Computed values

cubic diamond (C), Ti_C, most stable geometry for each charge state
functional: DD-r2SCAN
lowest principal value of the force dipole tensor at defect charge q = 0 (positive when it dilates the crystal): 12.0 eV
intermediate eigenvalue of the elastic dipole tensor in charge state 0 (positive for lattice expansion): 43.5 eV
highest principal component of the elastic dipole tensor, P_max (charge state 0, positive for expansion of the host): 43.5 eV

body-centered cubic Mo, Cr_Mo-V_Mo complex, in the most stable geometry along its diffusion pathway
functional: RPBE
remark: a rival form or path lies close; the same calculation in PBEsol missed its lab check
minimum principal component of the elastic dipole tensor (positive = expansive): -15.2 eV
intermediate eigenvalue of the elastic dipole tensor (positive for lattice expansion): -15.2 eV
elastic dipole tensor, max. principal value (> 0 for expansion): -13.8 eV

4H-SiC, B_Si-B_Si complex, most stable geometry for each charge state
functional: DFT-HSE06
remark: not checked against measurements
lowest principal value of the elastic dipole tensor for q = -1, E_F = E_VBM (positive = expansive): -18.7 eV
P_2 (principal elastic dipole components ordered P_1 ≤ P_2 ≤ P_3, positive = expansive), q = -1, E_F = E_VBM: -15.9 eV
maximum principal elastic dipole, charge -1, E_F − E_VBM = 0 (positive for expansion): -9.9 eV

beta-Ga2O3 [C2/m], Ge on Ga's site next to interstitial H, in its lowest form at each charge
functional: DD-r2SCAN
remark: not checked against measurements
lowest principal value of the force dipole tensor at defect charge q = 0 (positive when it dilates the crystal): -1.0 eV
intermediate eigenvalue of the elastic dipole tensor in charge state 0 (positive for lattice expansion): 5.4 eV
highest principal component of the elastic dipole tensor, P_max (charge state 0, positive for expansion of the host): 7.7 eV

polar orthorhombic HfO2 [Pca2_1, #29], Ti_Hf-V_O complex, most stable geometry for each charge state
functional: DFT-r2SCAN
remark: the supercell may bias an open shell's anisotropy; not checked against measurements
lowest principal value of the elastic dipole tensor for q = -1, E_F = E_VBM (positive = expansive): -5.6 eV
P_2 (principal elastic dipole components ordered P_1 ≤ P_2 ≤ P_3, positive = expansive), q = -1, E_F = E_VBM: -4.8 eV
maximum principal elastic dipole, charge -1, E_F − E_VBM = 0 (positive for expansion): 0.1 eV

sinoite (Si2N2O), Zn_i, in the most stable geometry along its diffusion pathway
functional: DFT-r2SCAN
remark: not checked against measurements
lowest principal value of the force dipole tensor at defect charge q = 0 (positive when it dilates the crystal): 8.9 eV
intermediate eigenvalue of the elastic dipole tensor in charge state 0 (positive for lattice expansion): 10.2 eV
highest principal component of the elastic dipole tensor, P_max (charge state 0, positive for expansion of the host): 12.6 eV

HfZrO4 [Pc], C on O's site next to a vacancy of O, an ordered alloy, in its lowest form at each charge
functional: DD-r2SCAN
remark: not checked against measurements
lowest principal value of the elastic dipole tensor for q = -2, E_F = E_VBM (positive = expansive): 4.3 eV
P_2 (principal elastic dipole components ordered P_1 ≤ P_2 ≤ P_3, positive = expansive), q = -2, E_F = E_VBM: 8.3 eV
maximum principal elastic dipole, charge -2, E_F − E_VBM = 0 (positive for expansion): 15.0 eV

Ga1 In1 O4 Zn1 [P2/m, #10], F_O-N_O complex, ordered cations, ground-state configuration in each charge state
functional: DFT-r2SCAN
remark: the supercell may bias an open shell's anisotropy; not checked against measurements
lowest principal value of the elastic dipole tensor for q = +1, E_F = E_VBM (positive = expansive): 3.9 eV
P_2 (principal elastic dipole components ordered P_1 ≤ P_2 ≤ P_3, positive = expansive), q = +1, E_F = E_VBM: 4.6 eV
maximum principal elastic dipole, charge +1, E_F − E_VBM = 0 (positive for expansion): 10.1 eV